First-principles data

We ran r2SCAN+rVV10 on the band of the antisymmetric N-H stretch of weakly hydrogen-bonded NH2 bonded to Si (5 modes per cell) at the reacting site after the step N-H* + MoCl5 → N-MoCl4* + HCl on (0001)-oriented β-Si₃N₄ with 6.0 NH₂ and 6.0 NH surface species per nm² (1.5 nm² cell) (remark: such values missed their lab check in r2SCAN+rVV10; the product may have lower forms; rough for a hydrogen-bonded group) and found that its Morse-estimated fundamental ν_01 is 3442 1/cm.